gaseous MoF5(OH)⁻ (doublet, anion of: pentafluoro(hydroxo)molybdenum) was studied in ωB97X-D3(BJ), where its largest ∠F–Mo–O equals 179 deg.